First-principles data

initially bare amorphous HfO2, after adsorbing 7.5 HCl per nm², 1.20 nm² cell by r2SCAN+rVV10 (remark: a rebuilt layer, which a real surface needn't reach; one patch of a glass that a learned potential made) => average Bader charge on added Cl atoms coordinated to 2 Hf -0.70 e, d_Cl-Hf (avg.), added Cl bound to 2 Hf 2.641 angstrom
initially bare rutile TiO2(110), after adsorbing 1.7 HCl per nm², 1.15 nm² cell by r2SCAN+rVV10 (remark: sensitive to the slab's thickness) => average Bader charge on added H atoms coordinated to 1 O 0.62 e, d_H-O (avg.), added H bound to 1 O 0.969 angstrom